ordered Ge0.5Si0.5O2 in Pc, neutral Si_Ge defect, 24-atom cell, from the pure elements by MACE-MPA-0 (machine-learned potential) -> formation energy -3.50 eV
SrAuSi3 in I4mm, neutral Si_Au defect, 25-atom cell, from the pure elements by GGA-PBE (remark: doubtful) -> formation energy 1.45 eV
HfNbS4 in P-3m1, neutral S vacancy (next to 3 Hf), 24-atom cell, from the pure elements by PBE+D3(BJ) -> formation energy 3.98 eV
CaMgH4 in P21/m, neutral H vacancy (site 3 of 4), 24-atom cell, from the pure elements by DFT-LDA (remark: doubtful: it includes the strain energy of another functional's geometry) -> formation energy 1.38 eV
C15 NbCr2 in Fd-3m, neutral Nb vacancy, 24-atom cell, Cr-rich by r²SCAN (remark: doubtful: it includes the strain energy of another functional's geometry) -> formation energy 4.86 eV
InGaS3 in R3c, neutral Ga vacancy, 40-atom cell, from the pure elements by r2SCAN+rVV10 -> formation energy 5.00 eV
TaMoN2 in P63/mmc, neutral V_Ta defect, 32-atom cell, from the pure elements by GGA-PBE -> formation energy 3.22 eV
ordered Bi2Se0.5S0.5 in P-3m1, neutral V_S defect, 36-atom cell, from the pure elements by PET-OMAD-S (machine-learned potential) (remark: doubtful: it includes the strain energy of another functional's geometry) -> formation energy 1.18 eV
InAl3P4 in I-42m, neutral In-on-Al antisite (site 2 of 2), 32-atom cell, from the pure elements by RPBE (remark: doubtful: it includes the strain energy of another functional's geometry) -> formation energy 1.31 eV
Ga2Te5 in I4/m, neutral V_Ga defect, 28-atom cell, Te-rich by r²SCAN -> formation energy 2.20 eV
InGaAl4N6 in Cm, neutral Al vacancy (site 1 of 4), 24-atom cell, from the pure elements by r²SCAN -> formation energy 9.55 eV
Cd2HgS2Se in P3m1, neutral V_Se defect, under +1.6% of biaxial strain in the (0001) plane (on the ordered crystal's own axes), 24-atom cell, from the pure elements by GGA-PBE -> formation energy 1.52 eV
Li6SbAsO8 in P2, neutral O vacancy (next to 1 As), 32-atom cell, from the pure elements by GGA-PBEsol (remark: doubtful) -> formation energy 3.42 eV
ordered In0.125Ga0.75Al0.125N in Pm, neutral In_i defect, 32-atom cell, from the pure elements by DFT-LDA (remark: doubtful: it includes the strain energy of another functional's geometry) -> formation energy 8.93 eV
ordered ZnS0.5Se0.5 in R3m, neutral V_Zn defect (next to 1 S and 3 Se), 28-atom cell, from the pure elements by GGA-PBE -> formation energy 3.34 eV
CdZnS2 in P3m1, neutral S vacancy (next to 3 Cd and 1 Zn), 36-atom cell, from the pure elements by PET-OMat-S (machine-learned potential) -> formation energy 1.97 eV